Computed values

Compound  Case  Method  Remark  Infrared intensity per cell, sum of the two in-plane polarizations [km/mol]
otherwise H-covered Si(110)  band of the rock of CH3 bonded to Si (mixed with the wag of SiH2 bonded to C and Si; the higher in wavenumber of 2 such; 2 modes per cell) at the reacting site before the step SiH2CH3* → SiH* + CH4(g) (at two bonded surface atoms (Si-SiH2CH3 and Si-H)), 1.3 nm² cell  DFT-PBEsol  not checked against measurements; rough, from few k-points  130